Simulation summary

Gd$_{3}$TiO$_{6}$ (I$\bar{4}$m2, No. 119) was studied in r2SCAN+U, where its ρ$_{calc}$ equals 7.40 g cm⁻³ and its ΔE vs. competing phases equals 171 meV per atom.
Mo$_{3}$N$_{2}$H (P6$_{3}$/mmc, No. 194) was studied in r2SCAN, where its bulk modulus B equals 345 GPa.